Ra2ScNbO6 (R-3m) was studied in r²SCAN, where its magnetic moment per atom equals 0.00 μB/atom. Within r²SCAN, cubic RbCaF₃ is found to have a magnetic moment per atom of 0.00 μB/atom. Li₂VCoAs₂ (P-4m2) was studied in r²SCAN, where its magnetic moment per atom equals 0.00 μB/atom. Within r²SCAN, NaFe₄Al₈ (I4/mmm) is found to have a magnetic moment per atom of 0.61 μB/atom. LiV₄O₅ (Immm) was studied in r²SCAN, where its magnetic moment per atom equals 0.00 μB/atom. Ca₂TaMoO₆ (P2₁/c) was studied in r²SCAN, where its magnetic moment per atom equals 0.00 μB/atom. H4POBr (Cm) was studied in r²SCAN+D4, where its magnetic moment per atom equals 0.00 μB/atom. Na2NiFeO4 (P2/c) was studied in r²SCAN (remark: the magnetic order is undecided), where its magnetic moment per atom equals 0.00 μB/atom. Sc₃SiN (Pm-3m) was studied in r²SCAN, where its magnetic moment per atom equals 0.00 μB/atom. Within r²SCAN, BaZnRuO₅ (P-1) is found to have a magnetic moment per atom of 0.25 μB/atom. Within r²SCAN, GdAcO₃ (Pnma) is found to have a magnetic moment per atom of 0.00 μB/atom. FeCl₃ (R-3c) was studied in r²SCAN+U, where its magnetic moment per atom equals 0.00 μB/atom.